Simulation summary

DD-r²SCAN gives the Ga_Sn–V_O center in rutile SnO2 (most stable geometry for each charge state) (remark: not checked against measurements) a relaxation volume in charge state +2 with the Fermi level at the valence band maximum of -2.0 Å3 and a relaxation volume at charge +2, Fermi level at the bottom of the conduction band of 15.3 Å3.
r²SCAN predicts that an Os_i center in Os-Al compound OsAl (Pm-3m) (remark: a host atom left its site as it relaxed) has a ΔV_rel, 216-site supercell of 29.6 Å3, a shortest defect–Al distance of 2.18 angstrom and a Bader charge of the Os defect atom of -1.49 e.
DD-r²SCAN gives Co on In's site in bixbyite In2O3 (Ia-3) (in its lowest form at each charge) (remark: not checked against measurements) a V_rel (q = 0) of -7.6 Å3.
DD-r²SCAN gives the B_Si–H_i center in HfSiO4 (I4_1/amd) (most stable geometry for each charge state) (remark: not checked against measurements) a relaxation volume in charge state +1 with the Fermi level at the valence band maximum of -3.2 Å3 and a relaxation volume at charge +1, Fermi level at the bottom of the conduction band of 0.7 Å3.
r²SCAN gives a H_i center in 4H-SiC (most stable geometry for each charge state) (remark: not checked against measurements) a relaxation volume in charge state -1 with the Fermi level at the valence band maximum of 2.6 Å3, a relaxation volume at charge -1, Fermi level at the bottom of the conduction band of 2.2 Å3, a rate of change of the formation energy with equibiaxial tensile strain in (001), charge -1, Fermi level at the top of the valence band of -29 meV/% and a strain sensitivity of the charged-state formation energy at the VBM, q = -1, uniaxial tensile stress along [100], signed per unit tensile strain of -12 meV/%.
r²SCAN gives a Ni_Si center in Ni2Si (nickel silicide) (Pnma) a ΔV_rel, 192-site supercell of -0.5 Å3, a shortest defect–Ni distance of 2.36 angstrom, a displacement of the Ni defect atom from its site center of 0.18 angstrom and a Bader charge of the Ni defect atom of -0.03 e.
r²SCAN gives a Mn_Cu center in θ-CuAl2 (remark: not checked against measurements) a relaxation volume ΔV_rel of 2.8 Å3, an on-site magnetic moment of the solute of 2.8 μ_B, a defect-induced magnetic moment change ΔM of 3.1 μ_B, a dE_f/dε for biaxial strain in the (001) plane, tension positive of -40 meV/% and a formation energy change per unit tensile strain under [100] uniaxial stress of -13 meV/%.
r²SCAN predicts that an Al_Zr center in Zr-Al compound Zr4Al3 (P6/mmm) (Zr(2d) site) has a ΔV_rel, 189-site supercell of -6.2 Å3, a shortest defect–Zr distance of 3.12 angstrom and a Bader charge of the Al defect atom of -0.39 e.
HSE gives the Ti_Hf–N_i center in monoclinic HfO2 (P2_1/c) (most stable geometry for each charge state) (remark: not checked against measurements) a relaxation volume in charge state -1 with the Fermi level at the valence band maximum of 2.7 Å3, a relaxation volume at charge -1, Fermi level at the bottom of the conduction band of 2.6 Å3, a rate of change of the formation energy with equibiaxial tensile strain in (001), charge -1, Fermi level at the top of the valence band of 66 meV/% and a strain sensitivity of the charged-state formation energy at the VBM, q = -1, uniaxial tensile stress along [100], signed per unit tensile strain of -42 meV/%.
GGA-PBEsol predicts that a Sb_Ru center in hcp Ru (P6_3/mmc) (remark: this method missed its lab check) has a relaxation volume ΔV_rel of 5.7 Å3, a dE_f/dε for biaxial strain in the (001) plane, tension positive of -134 meV/% and a formation energy change per unit tensile strain under [100] uniaxial stress of -49 meV/%.
DD-r²SCAN predicts that a Te_O center in beta-Ga2O3 (C2/m) (most stable geometry for each charge state) (remark: not checked against measurements) has a relaxation volume in charge state +2 with the Fermi level at the valence band maximum of 18.0 Å3, a relaxation volume at charge +2, Fermi level at the bottom of the conduction band of 32.4 Å3, a rate of change of the formation energy with equibiaxial tensile strain in (001), charge +2, Fermi level at the top of the valence band of -172 meV/% and a strain sensitivity of the charged-state formation energy at the VBM, q = +2, uniaxial tensile stress along [100], signed per unit tensile strain of -16 meV/%.
HSEsol gives the H_i–H_i center in MgO (magnesium oxide) (Fm-3m) (most stable geometry for each charge state) (remark: the pair may not be bound; not checked against measurements) a relaxation volume in charge state -2 with the Fermi level at the valence band maximum of 23.1 Å3, a relaxation volume at charge -2, Fermi level at the bottom of the conduction band of 2.9 Å3, a lower bound over defect orientations of the formation energy change per unit tensile biaxial strain in the (001) plane, charge -2, Fermi level at VBM of -416 meV/%, a (dE_f/dε_∥)_max over orientations, (001) biaxial strain, tension positive, q = -2, EF = E_VBM of -315 meV/%, a strain sensitivity of the defect formation energy under [110] uniaxial tensile stress, signed minimum over orientations (q = -2, Fermi level at VBM) of -197 meV/% and an upper limit over orientations of the formation energy vs. tensile strain slope, uniaxial stress along [110], charge -2, Fermi energy at the valence band edge of -147 meV/%.
r²SCAN predicts that the N_Ge–F_i center in diamond-cubic Ge (Fd-3m) (most stable geometry for each charge state) has a V_rel (q = 0) of -6.5 Å3, a lower bound over defect orientations of the formation energy change per unit tensile biaxial strain in the (001) plane, defect charge 0 of 33 meV/%, a max. slope of formation energy vs. (001) biaxial tensile strain across orientational variants of the defect, charge 0 of 48 meV/%, a dE_f/dε for uniaxial stress ∥ [110] (ε > 0 in tension, q = 0, min. over orientations) of -69 meV/% and a highest slope of formation energy vs. tensile strain among defect orientations, uniaxial stress along [110], charge 0 of 101 meV/%.
r²SCAN predicts that the Hf_Al–V_Al center in w-AlN (most stable geometry for each charge state) (remark: not checked against measurements) has a relaxation volume in charge state -1 with the Fermi level at the valence band maximum of 9.3 Å3, a relaxation volume at charge -1, Fermi level at the bottom of the conduction band of 2.6 Å3, a rate of change of the formation energy with equibiaxial tensile strain in (001), charge -1, Fermi level at the top of the valence band of -461 meV/%, a strain sensitivity of the defect formation energy under [100] uniaxial tensile stress, signed minimum over orientations (q = -1, Fermi level at VBM) of -173 meV/% and an upper limit over orientations of the formation energy vs. tensile strain slope, uniaxial stress along [100], charge -1, Fermi energy at the valence band edge of -159 meV/%.
GGA-PBEsol gives Sn on Mo's site in alpha-MoSi2 (I4/mmm) (remark: not checked against measurements) a relaxation volume ΔV_rel of 12.4 Å3, a dE_f/dε for biaxial strain in the (001) plane, tension positive of -364 meV/% and a formation energy change per unit tensile strain under [100] uniaxial stress of -135 meV/%.
r²SCAN predicts that a Pd_Ru center in Ru-Al compound RuAl (Pm-3m) has a ΔV_rel, 216-site supercell of 1.0 Å3, a shortest defect–Al distance of 2.63 angstrom and a Bader charge of the Pd defect atom of -1.57 e.